Simulation summary

- amorphous HfO₂ bearing 6.7 fluorine atoms per square nanometer, HfCl4 adsorbed, 1.19 nm² cell, gas at 10 Pa: transition-state theory on optB88-vdW//r2SCAN+rVV10 (remark: not checked against measurements; includes a rearrangement of the surface; one patch of a glass that a learned potential made; the slab has a lower form) log₁₀ of the equilibrium fractional surface coverage of the undissociated molecule at 250 °C, reactions excluded 0.0
- bare TiN(100), (cyclopentadienyl)indium adsorbed on a full inhibitor layer of aniline (bound by aniline → C6H6N* + ½ H2; 4.5 per nm²), 1.78 nm² cell, gas at 10 Pa: transition-state theory on rev-vdW-DF2//r2SCAN+rVV10 (remark: not checked against measurements; its electronic state is in doubt; with estimated vibrations) log₁₀ of the equilibrium fractional surface coverage of the undissociated molecule at 250 °C, reactions excluded -10.5